First-principles data

## YIrZn4 (space group F-43m), Va_Ir (q = 0), supercell size: 24 atoms, reference: pure elements
SevenNet-l3i5 (machine-learned potential) results
E_f: 1.4 eV